Calculated properties

[WC] tetragonal lead strontium hafnium oxide (Pb2SrHf2O7) (I4/mmm): hole effective mass (harmonic mean over directions) = 1.064 mₑ
[DFT (PBEsol)] orthorhombic Al4P2AsSb (Amm2): hole effective mass (harmonic mean over directions) = 0.259 mₑ, isotropic shear modulus μ (Hill approximation) = 38.57 GPa, modulus of elasticity (Hill average) = 98.26 GPa, ν_VRH = 0.274, empirical Vickers hardness estimate = 5.824 GPa